Sn3S in Pmm2, No. 25; HSEsol (remark: doubtful); density of states within about 0.2 eV of the Fermi level: 0.295 states/eV per atom; mean Fermi velocity: 9.714 10⁵ m/s
ordered TiAuAl0.5Ga0.5 in P-4m2, No. 115; DFT-r2SCAN; volume: 19 Å³/atom
MgPb3Sn2S6 in P3m1, No. 156, (0001) in-plane biaxial strain of -0.5%; DFT-r2SCAN; strain normal to the (0001) plane: 0.472 %
Tl2Ni3Se4 in Fmmm, No. 69; BEEF-vdW; volume: 24 Å³/atom